{"compound": "HfRu/Si(111) interface", "method": "r²SCAN with HSE06 band edges", "remark": "this method failed its lab check", "n-type barrier height [eV]": 0.57, "p-type barrier height [eV]": 0.54}
{"compound": "Rh(111) on top of WO3(−101)", "method": "r²SCAN+rVV10 with HSE06 band edges", "n-type barrier height [eV]": 0.06}
{"compound": "tetragonal FePt(101)/monoclinic Lu2SiO5(11-1)", "method": "r²SCAN+rVV10 with HSE06 band edges", "remark": "this method failed a lab check: a barrier's change between two metals on one substrate", "n-type barrier height [eV]": 2.81, "p-type barrier height [eV]": 3.70}
{"compound": "Sr0.9Si0.1O1.1/4H-SiC heterojunction", "method": "r²SCAN with hybrid band edges", "remark": "a learned potential made the glass; this method failed a lab check: barrier for electrons", "conduction band discontinuity ΔE_c (positive if higher in Sr0.9Si0.1O1.1) [eV]": -0.176}
{"compound": "I41md TaP(101) on P-3m1 TiS2(0001)", "method": "r²SCAN+rVV10 with HSE06 band edges", "remark": "this method failed a lab check: a barrier's change between two metals on one substrate", "n-type barrier height [eV]": 0.24, "p-type barrier height [eV]": 0.37}
{"compound": "Er5Ga3 on 6H-SiC(0001)", "method": "r²SCAN with HSE06 band edges", "remark": "this method failed its lab check; 4f levels left out", "n-type barrier height [eV]": 0.66, "p-type barrier height [eV]": 2.24}
{"compound": "trigonal Ta2C(0001)/trigonal HfS2(0001)", "method": "r²SCAN+rVV10 with HSE06 band edges", "remark": "this method failed a lab check: a barrier's change between two metals on one substrate", "n-type barrier height [eV]": 0.25, "p-type barrier height [eV]": 1.59}
{"compound": "ErAs(001)//GaAs(001) interface (As-terminated), Zn_Ga substitutional", "system": "1.56×10¹⁴ cm⁻²", "method": "HSE06 hybrid DFT", "remark": "the Fermi level reaches a band edge; an idealized interface; the same calculation in r2SCAN failed its lab check on Si and Ge", "Schottky barrier height for electrons [eV]": 1.34, "Schottky barrier height for holes [eV]": 0.01}
{"compound": "ML WSSe (S side down) on a Co(0001) electrode", "method": "r²SCAN+rVV10 with HSE06 band edges", "remark": "this method failed a lab check: a barrier's change between two contacts, against spectra", "n-type barrier height [eV]": 0.576, "p-type barrier height [eV]": 1.354}
{"compound": "Fm-3m ScAs(100) on Pnnm InS(100)", "method": "r²SCAN+rVV10 with HSE06 band edges", "remark": "this method failed a lab check: a barrier's change between two metals on one substrate", "n-type barrier height [eV]": -0.15, "p-type barrier height [eV]": 2.04}
{"compound": "Ir(001) on top of ZnTiO3(0001)", "method": "r²SCAN+rVV10 with HSE06 band edges", "n-type barrier height [eV]": 2.28}
{"compound": "hexagonal ZrNi3(10-10)/orthorhombic Bi2TeO6(110)", "method": "r²SCAN+rVV10 with HSE06 band edges", "remark": "this method failed a lab check: a barrier's change between two metals on one substrate", "n-type barrier height [eV]": 0.03, "p-type barrier height [eV]": 2.94}
{"compound": "W(110) on top of Sr-terminated SrZrO3(101)", "method": "r²SCAN+rVV10 with HSE06 band edges", "n-type barrier height [eV]": 0.97}
{"compound": "VIr3/Si(111) interface", "method": "r²SCAN with HSE06 band edges", "remark": "this method failed its lab check", "n-type barrier height [eV]": 0.67, "p-type barrier height [eV]": 0.45}
{"compound": "interfacial Te occupying an Ge-or-Si site in the NiSi0.5Ge0.5(10-1)/Si0.5Ge0.5(111) contact", "system": "1.88×10¹⁴ cm⁻²", "method": "HSE06 hybrid DFT", "remark": "an idealized interface; the same calculation in r2SCAN failed its lab check", "Schottky barrier height for electrons [eV]": 0.42, "Schottky barrier height for holes [eV]": 0.50}
{"compound": "YSi on β-Ga2O3(001)", "method": "r²SCAN with HSE06 band edges", "remark": "this method failed its lab check", "n-type barrier height [eV]": 0.06, "p-type barrier height [eV]": 4.12}